Calculated properties

## amorphous In-Zn oxide (In:Zn = 1:3), Zn atom (bonded to 4 O; 3.56 Å from the defect) at an O vacancy (charge 0; the missing O was bonded to 2 In and 1 Zn; nearest metals Zn at 1.2 Å, In at 1.9 Å, In at 2.1 Å, Zn at 3.2 Å and Zn at 3.4 Å)
LAK on r2SCAN geometries results
remark: such values missed their lab check; a learned potential made the glass
⁶⁷Zn quadrupole coupling constant (C_Q): 13.4 MHz